DFT results

monoclinic ordered Rb0.5Na0.5HO (space group Pm)
functional: GGA-PBEsol
heat of formation: -1.3 eV/atom

orthorhombic Sc2In3AlN6 (space group Fmmm), ordered, space group Fmmm, 67% unlike pairs
functional: RPBE
remark: doubtful: it includes the strain energy of another functional's geometry
heat of formation: -0.5 eV/atom